{"formula": "MnCuGa", "sg": "P-62m", "case": "(10-10) surface plane, d_slab = 14.1 Å", "xc": "r2SCAN+rVV10", "E_vac − EF [eV]": 4.5}